Simulation summary

## Aurivillius-phase SrBi2Ta2O9 [Cmc21], interstitial Mn
HSE06 results
remark: a lower state may be missing; a further charge may be stable; this method missed its lab check
lowest stable charge state q: 0.00 e